compound	symmetry	method	result	experimental value
MgSc2HfO6	R3	DFT-r2SCAN	DOS effective mass m_d* of the conduction band 14 m₀; conduction band effective density of states N_c at 300 K 1.3e+21 cm⁻³; ΔE to next CB 0.01 eV; m_h* 6.3 m₀; DOS effective mass m*_DOS (holes) 18 m₀; N_v at 300 K 1.9e+21 cm⁻³	-
ScNa2Br5	Cmcm	r2SCAN+rVV10	DOS effective mass m_d* of the conduction band 3.8 m₀; conduction band effective density of states N_c at 300 K 1.9e+20 cm⁻³; ΔE to next CB 0.00 eV; m_h* 2.2 m₀; DOS effective mass m*_DOS (holes) 2.8 m₀; N_v at 300 K 1.2e+20 cm⁻³	-
Ba3Al3N5	P-1	DFT-r2SCAN	DOS effective mass m_d* of the conduction band 1.9 m₀; conduction band effective density of states N_c at 300 K 6.3e+19 cm⁻³; ΔE to next CB 0.35 eV; m_h* 1.8 m₀; DOS effective mass m*_DOS (holes) 3.3 m₀; N_v at 300 K 1.5e+20 cm⁻³	-
MoZnBaF7	P21/c	r2SCAN+U	DOS effective mass m_d* of the conduction band 0.60 m₀; conduction band effective density of states N_c at 300 K 1.2e+19 cm⁻³; separation between the lowest conduction band and the next one of the same spin 0.48 eV; DOS effective mass m*_DOS (holes) 32 m₀; N_v at 300 K 4.6e+21 cm⁻³; ΔE to next VB (same spin) 0.00 eV	-
FeRbCsBr4	P-1	r2SCAN+U+rVV10	DOS effective mass m_d* of the conduction band 22 m₀; conduction band effective density of states N_c at 300 K 2.6e+21 cm⁻³; separation between the lowest conduction band and the next one of the same spin 0.00 eV; m_h* 49 m₀; DOS effective mass m*_DOS (holes) 15 m₀; N_v at 300 K 1.4e+21 cm⁻³	-
NaAl2O6P	C2/c	DFT-r2SCAN	DOS effective mass m_d* of the conduction band 0.48 m₀; conduction band effective density of states N_c at 300 K 8.4e+18 cm⁻³; ΔE to next CB 2.99 eV; m_h* 13 m₀; DOS effective mass m*_DOS (holes) 9.9 m₀; N_v at 300 K 7.8e+20 cm⁻³	-
NpPb2O5	Immm	DFT-r2SCAN	DOS effective mass m_d* of the conduction band 12 m₀; conduction band effective density of states N_c at 300 K 1.1e+21 cm⁻³; separation between the lowest conduction band and the next one of the same spin 0.00 eV; DOS effective mass m*_DOS (holes) 24 m₀; N_v at 300 K 2.9e+21 cm⁻³; ΔE to next VB (same spin) 0.08 eV	-
RbV2AsO8	P-3	DFT-r2SCAN	DOS effective mass m_d* of the conduction band 5.6 m₀; conduction band effective density of states N_c at 300 K 3.3e+20 cm⁻³; ΔE to next CB 0.56 eV; m_h* 6.5 m₀; DOS effective mass m*_DOS (holes) 20 m₀; N_v at 300 K 2.2e+21 cm⁻³	-
BaRb6I8	Fm-3m	r2SCAN+rVV10	DOS effective mass m_d* of the conduction band 0.35 m₀; conduction band effective density of states N_c at 300 K 5.2e+18 cm⁻³; ΔE to next CB 0.24 eV; m_h* 4.3 m₀; DOS effective mass m*_DOS (holes) 6.8 m₀; N_v at 300 K 4.5e+20 cm⁻³	-
CmCoH6	R-3m	DFT-r2SCAN	DOS effective mass m_d* of the conduction band 1.1 m₀; conduction band effective density of states N_c at 300 K 3e+19 cm⁻³; separation between the lowest conduction band and the next one of the same spin 2.97 eV; E_CBM(opposite spin) − E_CBM 0.40 eV; m_h* 0.38 m₀; DOS effective mass m*_DOS (holes) 0.38 m₀	-
Sr4SiAs4	P42/nmc	r2SCAN+rVV10	DOS effective mass m_d* of the conduction band 1.1 m₀; conduction band effective density of states N_c at 300 K 2.9e+19 cm⁻³; ΔE to next CB 0.35 eV; m_h* 1.1 m₀; DOS effective mass m*_DOS (holes) 2.5 m₀; N_v at 300 K 9.6e+19 cm⁻³	-
C13H10FNO	P-1	r2SCAN+rVV10	DOS effective mass m_d* of the conduction band 7.8 m₀; conduction band effective density of states N_c at 300 K 5.5e+20 cm⁻³; ΔE to next CB 0.00 eV; m_h* 9.7 m₀; DOS effective mass m*_DOS (holes) 10 m₀; N_v at 300 K 8.1e+20 cm⁻³	-
In2CdS4	Fd-3m	DFT-r2SCAN	DOS effective mass m_d* of the conduction band 0.14 m₀; conduction band effective density of states N_c at 300 K 1.4e+18 cm⁻³; ΔE to next CB 0.51 eV; m_h* 1.5 m₀; DOS effective mass m*_DOS (holes) 8.9 m₀; N_v at 300 K 6.7e+20 cm⁻³	hole mass = 0.3 m_e
MoPdBaO6	P312	DFT-r2SCAN	DOS effective mass m_d* of the conduction band 7.7 m₀; conduction band effective density of states N_c at 300 K 5.4e+20 cm⁻³; ΔE to next CB 0.34 eV; m_h* 1.6 m₀; DOS effective mass m*_DOS (holes) 2.6 m₀; N_v at 300 K 1e+20 cm⁻³	-
Y3LaSe6	P21/m	r2SCAN+rVV10	DOS effective mass m_d* of the conduction band 0.86 m₀; conduction band effective density of states N_c at 300 K 2e+19 cm⁻³; ΔE to next CB 0.50 eV; m_h* 0.56 m₀; DOS effective mass m*_DOS (holes) 0.70 m₀; N_v at 300 K 1.5e+19 cm⁻³	-
Ca6N3HCl2	P-3m1	DFT-r2SCAN	DOS effective mass m_d* of the conduction band 2.1 m₀; conduction band effective density of states N_c at 300 K 7.5e+19 cm⁻³; ΔE to next CB 0.11 eV; m_h* 6.6 m₀; DOS effective mass m*_DOS (holes) 25 m₀; N_v at 300 K 3.1e+21 cm⁻³	-
CdRbGeAs2	P-1	r2SCAN+rVV10	DOS effective mass m_d* of the conduction band 0.60 m₀; conduction band effective density of states N_c at 300 K 1.2e+19 cm⁻³; ΔE to next CB 0.39 eV; m_h* 0.92 m₀; DOS effective mass m*_DOS (holes) 1.9 m₀; N_v at 300 K 6.5e+19 cm⁻³	-
Ga2CaAs2	P63/mmc	DFT-r2SCAN	DOS effective mass m_d* of the conduction band 0.52 m₀; conduction band effective density of states N_c at 300 K 9.4e+18 cm⁻³; ΔE to next CB 0.16 eV; m_h* 0.13 m₀; DOS effective mass m*_DOS (holes) 0.19 m₀; N_v at 300 K 2e+18 cm⁻³	-
monticellite (CaMgSiO4)	Pnma	DFT-r2SCAN	DOS effective mass m_d* of the conduction band 0.47 m₀; conduction band effective density of states N_c at 300 K 8.1e+18 cm⁻³; ΔE to next CB 1.19 eV; m_h* 5.0 m₀; DOS effective mass m*_DOS (holes) 8.5 m₀; N_v at 300 K 6.2e+20 cm⁻³	-
U2YTl3Te6	C2/m	r2SCAN+rVV10	DOS effective mass m_d* of the conduction band 2.1 m₀; conduction band effective density of states N_c at 300 K 7.4e+19 cm⁻³; separation between the lowest conduction band and the next one of the same spin 0.00 eV; m_h* 17 m₀; DOS effective mass m*_DOS (holes) 9.0 m₀; N_v at 300 K 6.8e+20 cm⁻³	-
CaSiN2	Cmce	DFT-r2SCAN	DOS effective mass m_d* of the conduction band 1.5 m₀; conduction band effective density of states N_c at 300 K 4.5e+19 cm⁻³; ΔE to next CB 0.87 eV; m_h* 0.94 m₀; DOS effective mass m*_DOS (holes) 1.3 m₀; N_v at 300 K 3.8e+19 cm⁻³	-
Se3S2	Cc	r2SCAN+rVV10	DOS effective mass m_d* of the conduction band 2.1 m₀; conduction band effective density of states N_c at 300 K 7.4e+19 cm⁻³; ΔE to next CB 0.35 eV; m_h* 1.8 m₀; DOS effective mass m*_DOS (holes) 4.7 m₀; N_v at 300 K 2.6e+20 cm⁻³	-
BaS6	Pbca	r2SCAN+rVV10	DOS effective mass m_d* of the conduction band 1.1 m₀; conduction band effective density of states N_c at 300 K 3.1e+19 cm⁻³; ΔE to next CB 0.00 eV; m_h* 3.1 m₀; DOS effective mass m*_DOS (holes) 5.3 m₀; N_v at 300 K 3.1e+20 cm⁻³	-
SnMnLi2S4	Pna21	DFT-r2SCAN	DOS effective mass m_d* of the conduction band 2.8 m₀; conduction band effective density of states N_c at 300 K 1.2e+20 cm⁻³; separation between the lowest conduction band and the next one of the same spin 0.00 eV; m_h* 2.4 m₀; DOS effective mass m*_DOS (holes) 3.7 m₀; N_v at 300 K 1.8e+20 cm⁻³	-
NbNa2RbO4	I-42m	DFT-r2SCAN	DOS effective mass m_d* of the conduction band 0.67 m₀; conduction band effective density of states N_c at 300 K 1.4e+19 cm⁻³; ΔE to next CB 1.43 eV; m_h* 8.0 m₀; DOS effective mass m*_DOS (holes) 20 m₀; N_v at 300 K 2.2e+21 cm⁻³	-
Pb2Te2O7	Cm	DFT-r2SCAN	DOS effective mass m_d* of the conduction band 1.4 m₀; conduction band effective density of states N_c at 300 K 4.2e+19 cm⁻³; ΔE to next CB 1.15 eV; m_h* 3.2 m₀; DOS effective mass m*_DOS (holes) 4.7 m₀; N_v at 300 K 2.5e+20 cm⁻³	-
BeAlSiO4(OH)	P21/c	DFT-r2SCAN	DOS effective mass m_d* of the conduction band 0.48 m₀; conduction band effective density of states N_c at 300 K 8.3e+18 cm⁻³; ΔE to next CB 0.62 eV; m_h* 3.3 m₀; DOS effective mass m*_DOS (holes) 8.4 m₀; N_v at 300 K 6.1e+20 cm⁻³	-
BiLi5O5	C2/m	DFT-r2SCAN	DOS effective mass m_d* of the conduction band 0.59 m₀; conduction band effective density of states N_c at 300 K 1.1e+19 cm⁻³; ΔE to next CB 3.14 eV; m_h* 1.3 m₀; DOS effective mass m*_DOS (holes) 2.4 m₀; N_v at 300 K 9.5e+19 cm⁻³	-
Al6Mg2CaO12	P-6	DFT-r2SCAN	DOS effective mass m_d* of the conduction band 3.1 m₀; conduction band effective density of states N_c at 300 K 1.4e+20 cm⁻³; ΔE to next CB 2.89 eV; m_h* 7.2 m₀; DOS effective mass m*_DOS (holes) 14 m₀; N_v at 300 K 1.3e+21 cm⁻³	-
WLu2O6	P2/c	DFT-r2SCAN	DOS effective mass m_d* of the conduction band 6.3 m₀; conduction band effective density of states N_c at 300 K 4e+20 cm⁻³; ΔE to next CB 0.00 eV; m_h* 7.0 m₀; DOS effective mass m*_DOS (holes) 8.8 m₀; N_v at 300 K 6.6e+20 cm⁻³	-
LuRb3Sb2O6	P-3m1	DFT-r2SCAN	DOS effective mass m_d* of the conduction band 1.3 m₀; conduction band effective density of states N_c at 300 K 3.6e+19 cm⁻³; ΔE to next CB 0.94 eV; m_h* 1.1 m₀; DOS effective mass m*_DOS (holes) 1.0 m₀; N_v at 300 K 2.7e+19 cm⁻³	-
BaPb2HgF8	Pmmm	DFT-r2SCAN	DOS effective mass m_d* of the conduction band 0.89 m₀; conduction band effective density of states N_c at 300 K 2.1e+19 cm⁻³; ΔE to next CB 2.46 eV; m_h* 3.8 m₀; DOS effective mass m*_DOS (holes) 5.2 m₀; N_v at 300 K 3e+20 cm⁻³	-